When Sc6Si2AsSe3 [C2/m] is calculated with r²SCAN, the ρλ product along the least favorable axis is 38.6 ×10⁻¹⁶ Ω m².
We ran r²SCAN on CeNdN2 [R-3m] and found that its ρλ product along the least favorable axis is 39.7 ×10⁻¹⁶ Ω m².